Computed values

At the r2SCAN+rVV10 level, polar orthorhombic (Pca21) HfO2 with Y on 6.25% of the cation sites and V on 6.25% of the cation sites (cell and ions relaxed to zero stress, single Hf28Y2V2O64 SQS cell) shows a mean Born effective charge of Y of 4.06 e, a mean Born effective charge of Hf of 5.23 e, a mean Born effective charge of V of 5.63 e and a mean Born effective charge of O of -2.59 e. At the r2SCAN+rVV10 level, tetragonal (P42/nmc) ZrO2 with Y on 3.12% of the cation sites and Cl on 1.56% of the anion sites (stress-free, one quasi-random Zr31YO63Cl cell) (remark: the tetragonal cell is distorted, and is tetragonal only on average; the cell is held, and may deform if free) shows a mean Born effective charge of Y of 4.01 e, a mean Born effective charge of Zr of 5.40 e, a mean Born effective charge of O of -2.70 e and a mean Born effective charge of Cl of -1.22 e.